According to LAK with a full core hole on r²SCAN geometries, an O atom (neighbours In at 2.12 Å (which has 5 O), In at 2.13 Å (5 O), In at 2.42 Å (5 O), In at 2.49 Å (6 O); 2.44 Å from the defect) at an O vacancy (charge +2; the missing O was bonded to 4 In; nearest metals In at 2.4 Å, In at 2.4 Å, In at 2.7 Å, In at 2.9 Å and Zn at 3.6 Å) in amorphous oxide of In and Zn in the atomic ratio 2:1 (1 eV broadening, energies calibrated against the measured ZnO peak) (remark: not checked against measurements; a learned potential made the glass) has a peak cross-section of the O K-edge absorption (1st of 3 peaks) of 0.91 Mb, a peak cross-section of the O K-edge absorption (2nd of 3 peaks) of 0.69 Mb and a peak cross-section of the O K-edge absorption (3rd of 3 peaks) of 0.35 Mb.
According to LAK with a full core hole on r²SCAN geometries, an O atom (neighbours Zn at 1.91 Å (which has 4 O), In at 2.10 Å (5 O), Zn at 2.14 Å (5 O), In at 2.31 Å (5 O)) in amorphous InGaZnO4 (cooled at 270 K/ps) (defect-free, quenched sample 7, 1 eV broadening, energy scale calibrated to ZnO's measured peak) (remark: not checked against measurements; a learned potential made the glass) has a peak cross-section of the O K-edge absorption (1st of 2 peaks) of 1.00 Mb and a peak cross-section of the O K-edge absorption (2nd of 2 peaks) of 0.71 Mb.
At the r²SCAN with a full core hole level, an O atom (neighbours Ga at 1.85 Å (which has 4 O), In at 2.03 Å (4 O), In at 2.18 Å (5 O); 2.21 Å from the defect) at an O vacancy (charge +2; the missing O was bonded to 3 In and 1 Ga; nearest metals In at 2.2 Å, In at 2.3 Å, In at 2.5 Å, Ga at 2.6 Å and Ga at 3.1 Å) in a-In–Ga–Zn–O with cation ratio In:Ga:Zn = 2:1:3 (1 eV broadening, energies calibrated against the measured ZnO peak) (remark: not checked against measurements; a learned potential made the glass) shows a peak cross-section of the O K-edge absorption (1st of 4 peaks) of 0.75 Mb, a peak cross-section of the O K-edge absorption (2nd of 4 peaks) of 0.70 Mb, a peak cross-section of the O K-edge absorption (3rd of 4 peaks) of 0.91 Mb and a peak cross-section of the O K-edge absorption (4th of 4 peaks) of 0.47 Mb.